Computed values

Within MVS, Ca3W2N6 in I4/mmm (+2% biaxial strain in the (001) plane) is found to have an average DOS within approximately ±0.4 eV of the Fermi level of 0.071 states/eV per atom.

Within mBEEF, Mn2HfTeO8 in Cmmm (spins ferromagnetic) is found to have an E_f of -2.16 eV/atom.

SrCaCd2O4 in I4/mmm was studied in AM05 (remark: doubtful: it includes the strain energy of another functional's geometry), where its E_f equals -1.76 eV/atom.

Within HISS, orthorhombic dimolybdenum carbide (+1.5% equibiaxial strain in (100)) is found to have an average DOS within approximately ±0.4 eV of the Fermi level of 0.388 states/eV per atom, a strain energy E_s of 8.949 meV per atom and a mean in-plane stress σ_∥ (positive = tensile) of 7.999 GPa.

ordered Mg0.5Cd0.5S in P3m1 (-1% equibiaxial strain in (10-10)) was studied in MS1, where its mean atomic volume equals 24.0 Å^3/atom.

Ti2PBi in P63/mmc was studied in r2SCAN, where its mean atomic volume equals 18.8 Å^3/atom.

Be6CdHgSe8 in F-43m (fixed Be6CdHgS8 cell) was studied in r2SCAN, where its absorption edge at α = 10 μm⁻¹ equals 3.545 eV, its reflectivity R(λ = 589 nm) equals 21.86 %, its RI at 589 nm equals 2.756, its imaginary part of the refractive index at 589 nm equals 0.000, its RI at 193 nm equals 3.361 and its imaginary part of the refractive index at 193 nm equals 2.044.

Ni3Se4 (trinickel tetraselenide) in R-3m (fixed Pt3Se4 cell) was studied in rev-vdW-DF2, where its average distance from each atom to its closest neighbor equals 2.419 Å and its average nearest-neighbor distance at the 6-coordinate Ni site equals 2.465 Å.

Within PET-OMAD-S (machine-learned potential), In2Ga5P5Sb2 in R3m (at 0.5 GPa) is found to have a mean atomic volume of 23.7 Å^3/atom.

Within r2SCAN, Al2Cr2C3 in C2/m is found to have a density of 4.428 g/cm3, an average distance from each atom to its closest neighbor of 1.970 Å, a cell length a of 9.914 Å, a unit cell dimension b of 2.970 Å, a lattice parameter c of 5.263 Å and an angle between the a and c axes of the conventional cell of 110.2 degrees.

wurtzite-stannite Cu2HgGeS4 in Pmn21 was studied in TPSSh, where its theoretical minimum direct band gap equals 0.927 eV. Experiment gives it a band gap of 1.6 eV (high-temperature orthorhombic).

Y2NiAl4Si2 in I4/mmm was studied in HSE06 (remark: doubtful: it includes the strain energy of another functional's geometry), where its E_f equals -0.69 eV/atom.

Within MACE-MPA-0 (machine-learned potential), U2Ta in I4/mmm is found to have a lowest optical-branch frequency at the BZ center (negative for an imaginary mode) of -47.40 cm^-1.

Within TPSS, FeAlGe in P42/mmc (remark: doubtful: it includes the strain energy of another functional's geometry) is found to have an E_f of -0.15 eV/atom.

Within PBEsol, Pb4GeSe2Te3 in I4mm is found to have a lowest optical-branch frequency at the BZ center (negative for an imaginary mode) of -82.04 cm^-1.

Within SevenNet-l3i5 (machine-learned potential), TaIrNi2 in P4/mmm (fixed TaCoNi2 cell) is found to have a bulk modulus B of 393 GPa.